Calculated properties

| Crystal | Space group | Case | Theory | Remark | Principal ²⁷Al hyperfine coupling of smallest magnitude [MHz] | Intermediate-magnitude principal value of the ²⁷Al hyperfine tensor [MHz] | ²⁷Al principal hyperfine constant A_ii (largest in magnitude) [MHz] |
|---|---|---|---|---|---|---|---|
| wurtzite AlN | P63mc | Ca on Al's site next to interstitial H, charge -1, spin 1/2, about Cs symmetry, nucleus: Al with 4 N at 1.82 to 1.91 Å, 3.91 Å from the atom with the most spin, mean of 2 alike | DFT-HSE06 | this charge is never the stable one; the isotropic part lacks core polarization | 33.6 | 33.8 | 45.4 |
| α-Al2O3 | R-3c, rhombohedral | Au-on-Al substitution, charge 0, spin 1, about C3 symmetry, nucleus: Al with 6 O at 1.82 to 1.99 Å, 3.25 Å from the atom with the most spin, mean of 3 alike | DFT-HSE06 | the isotropic part lacks core polarization | -1.61 | -2.52 | -2.97 |